DFT results

| compound | system | functional | remark | result |
|---|---|---|---|---|
| unsupported 6-cation-layer slab model of the rutile (P42/mnm) GeO₂ (110) surface | 2×1 in-plane supercell, bare slab, 2 Y replacing Ge plus 1 O vacancy in a 36 Å² cell, dopants in the film's middle layers | r²SCAN+rVV10 | not checked against measurements | solution energy (taking up bixbyite Y2O3 and giving off rutile GeO2) 1.415 eV per Y; magnitude of the change in the vacuum-level step ΔE_vac due to doping 0.45 eV |
| gas-phase TeH[N(Si(CH3)3)2] → TeH + N(Si(CH3)3)2 | hmds: bis(trimethylsilyl)amido | PBE0-D3(BJ)//ωB97X-D3(BJ) | not checked against measurements | bond dissociation energy D_0 2.26 eV |
| gas-phase dissociative electron attachment e⁻ + Ti(CH2Ph)Cl3 → Ti(CH2Ph)Cl2⁻ + Cl | - | ωB97M-V//ωB97X-D3(BJ) | not checked against measurements | thermodynamic threshold (T = 0 K) 2.19 eV |
| the gas-phase protolysis Hf(N(CH3)2)4 + N2H4 → Hf(N(CH3)2)3(NH2NH) + HN(CH3)2 | - | transition-state theory with Eckart tunneling on ωB97M-V//ωB97X-D3(BJ) | this method missed its lab check on rates; overstated, as the saddle lies below the reactants | high-pressure-limit log₁₀(reaction efficiency per collision) at 100 °C -3.8; high-pressure-limit log₁₀(reaction efficiency per collision) at 200 °C -4.3; high-pressure-limit log₁₀(reaction efficiency per collision) at 300 °C -4.6; high-pressure-limit log₁₀(reaction efficiency per collision) at 400 °C -4.7 |